Computed values

At the LAK on r²SCAN geometries level, an O atom (bonded to 3 In and 1 Zn; 2.93 Å from the defect) at interstitial H (charge -1; as H on metal; nearest metals In at 1.8 Å, In at 1.9 Å, Zn at 3.1 Å, In at 3.3 Å and Ga at 3.3 Å) in In-Ga-Zn oxide (amorphous, 4:1:1 metal atomic ratio) (remark: such values missed their lab check; a learned potential made the glass; usually not the lowest form at this charge) shows a quadrupole coupling C_Q of ¹⁷O of 3.05 MHz.
At the r2SCAN level, an O atom (bonded to 4 In; 3.50 Å from the defect) at interstitial H (charge +1; as a hydroxyl; nearest metals Ga at 2.4 Å, In at 2.6 Å, Zn at 3.2 Å, Zn at 3.4 Å and Ga at 3.8 Å) in low-density amorphous structure of InGaZnO<sub>4</sub> at 5.24 grams per cubic centimetre (remark: such values missed their lab check; a learned potential made the glass; the structure isn't a minimum in HSE06) shows a quadrupole coupling C_Q of ¹⁷O of 1.37 MHz and a field-gradient asymmetry η of 0.51.
At the LAK on r²SCAN geometries level, an O atom (bonded to 1 In and 2 Ga at 1.84 to 2.22 Å) in In-Ga-Zn oxide (amorphous, 2:3:1 metal atomic ratio) (defect-free, melt-quenched sample 2) (remark: such values missed their lab check; a learned potential made the glass) shows a quadrupole coupling C_Q of ¹⁷O of 5.17 MHz.
According to HSE06 on r²SCAN geometries, an O atom (bonded to 3 In and 1 Ga; 2.75 Å from the defect) at an O vacancy holding two H (charge 0; as two H on metals; the missing O was bonded to 2 In, 1 Ga and 1 Zn; nearest metals In at 2.1 Å, In at 2.1 Å, Ga at 2.3 Å, Zn at 2.8 Å and Ga at 3.3 Å) in In-Ga-Zn oxide (amorphous, 3:1:2 metal atomic ratio) (remark: such values missed their lab check; a learned potential made the glass; includes a lasting rearrangement of the glass) has a quadrupole coupling C_Q of ¹⁷O of -3.15 MHz.
At the r2SCAN level, an O atom (bonded to 2 In and 2 Zn; 2.96 Å from the defect) at interstitial H (charge -1; as a hydroxyl; nearest metals Zn at 2.3 Å, Zn at 2.5 Å, Zn at 2.6 Å, In at 2.7 Å and Zn at 3.0 Å) in amorphous In-Zn oxide (In:Zn = 1:3) (remark: such values missed their lab check; a learned potential made the glass; it may ionize in a larger cell; metals trap two of the electrons, and in HSE06 such forms are almost never as stable as charge +1) shows a quadrupole coupling C_Q of ¹⁷O of 1.41 MHz and a field-gradient asymmetry η of 0.40.
According to r2SCAN, an O atom (neighbours In at 2.05 Å (which has 4 O), In at 2.07 Å (4 O), In at 2.14 Å (6 O); 2.45 Å from the defect) at an O vacancy holding one H (charge +1; as H on metal; the missing O was bonded to 2 In and 2 Zn; nearest metals In at 2.1 Å, Zn at 2.2 Å, Zn at 2.6 Å, In at 2.6 Å and Zn at 3.3 Å) in amorphous InZnO_x (In/Zn = 2/1) (remark: such values missed their lab check; a learned potential made the glass) has a quadrupole coupling C_Q of ¹⁷O of 4.56 MHz and a field-gradient asymmetry η of 0.27.
At the HSE06 on r²SCAN geometries level, an O atom (bonded to 1 In and 2 Ga; 3.34 Å from the defect) at an O vacancy (charge +2; the missing O was bonded to 2 In, 1 Ga and 1 Zn; nearest metals Zn at 2.0 Å, In at 2.2 Å, Ga at 2.3 Å, In at 2.6 Å and Zn at 3.1 Å) in amorphous In-Ga-Zn oxide (In:Ga:Zn = 4:2:3) (remark: such values missed their lab check; a learned potential made the glass) shows a quadrupole coupling C_Q of ¹⁷O of 6.63 MHz.
According to LAK on r²SCAN geometries, an O atom (neighbours Ga at 1.88 Å (which has 4 O), Zn at 1.96 Å (4 O), In at 2.16 Å (4 O), Zn at 2.28 Å (4 O); 2.61 Å from the defect) at an O vacancy holding one H (charge +1; as H on metal; the missing O was bonded to 1 In, 1 Ga and 1 Zn; nearest metals Ga at 1.6 Å, In at 2.1 Å, Zn at 2.4 Å, Zn at 3.2 Å and Zn at 3.3 Å) in In-Ga-Zn oxide (amorphous, 1:1:2 metal atomic ratio) (remark: such values missed their lab check; a learned potential made the glass) has a quadrupole coupling C_Q of ¹⁷O of -2.87 MHz and a field-gradient asymmetry η of 0.71.
At the r2SCAN level, an O atom (bonded to 3 Ga; 2.51 Å from the defect) at an O vacancy holding one H (charge +1; as H on metal; the missing O was bonded to 3 Ga; nearest metals Ga at 1.7 Å, Ga at 2.0 Å, Ga at 2.0 Å, Ga at 2.9 Å and Ga at 3.1 Å) in amorphous-phase Ga<sub>2</sub>O<sub>3</sub> (remark: such values missed their lab check; a learned potential made the glass) shows a quadrupole coupling C_Q of ¹⁷O of 6.79 MHz and a field-gradient asymmetry η of 0.23.
At the HSE06 on r²SCAN geometries level, an O atom (bonded to 1 In and 3 Zn; 2.97 Å from the defect) at an O vacancy (charge 0; the missing O was bonded to 1 In, 1 Ga and 2 Zn; nearest metals Ga at 1.5 Å, In at 2.0 Å, Zn at 2.1 Å, Zn at 2.8 Å and Zn at 2.9 Å) in In-Ga-Zn oxide (amorphous, 5:1:6 metal atomic ratio) (remark: such values missed their lab check; a learned potential made the glass) shows a quadrupole coupling C_Q of ¹⁷O of 3.57 MHz.
According to r2SCAN, an O atom (bonded to 2 In and 1 Zn; to 2 In and 2 Zn without the defect; 2.38 Å from the defect) at an O vacancy holding one H (charge +1; as H on metal; the missing O was bonded to 1 In, 2 Ga and 1 Zn; nearest metals Ga at 1.8 Å, Zn at 2.0 Å, Ga at 2.3 Å, In at 2.6 Å and In at 3.3 Å) in In-Ga-Zn oxide (amorphous, 2:1:3 metal atomic ratio) (remark: such values missed their lab check; a learned potential made the glass) has a quadrupole coupling C_Q of ¹⁷O of 3.51 MHz and a field-gradient asymmetry η of 0.08.
At the LAK on r²SCAN geometries level, an O atom (bonded to 2 In and 2 Ga; 3.47 Å from the defect) at interstitial H (charge -1; as a hydroxyl; nearest metals Ga at 2.4 Å, Ga at 2.5 Å, In at 2.6 Å, Ga at 2.7 Å and In at 2.9 Å) in In-Ga-Zn oxide (amorphous, 1:4:1 metal atomic ratio) (remark: such values missed their lab check; a learned potential made the glass; metals trap two of the electrons, and in HSE06 such forms are almost never as stable as charge +1; includes a lasting rearrangement of the glass) shows a quadrupole coupling C_Q of ¹⁷O of 2.73 MHz.